Calculated properties

neutral hydrolysis of the Si–O bond in Si(OH)3-OPO(OH)2 (a cluster model of phosphosilicate glass) in aqueous solution (3 further explicit waters, in pure water, associative path) was studied in LC-ωPBE-D3(BJ)/SMD//B3LYP-D4 (remark: this method missed its lab check; the change with temperature is unreliable), where its log10 of the Eyring rate per bond in s⁻¹ (80 °C, in pure water) equals 6.2 and its log10 of the Eyring rate per bond in s⁻¹ (160 °C, in pure water) equals 6.7.